First-principles data

Q: What does r2SCAN give for tetragonal MgTi$_2$Sn (P4/mmm)?
A: The bulk modulus K is 97 GPa.

Task: estimate the PET-OMat-S (machine-learned potential) result for tetragonal RuNi$_2$Al$_3$ (P4/mmm).
Answer: bulk modulus K 167 GPa

Task: estimate the Stillinger-Weber (force field) result for trigonal Cd$_6$Te$_5$Se (P31m).
Answer: bulk modulus K 44 GPa

Task: estimate the PET-MAD-S 1.6 (machine-learned potential) result for tetragonal In$_2$BP$_3$ (I$\bar{4}$m2).
Answer: bulk modulus K 86 GPa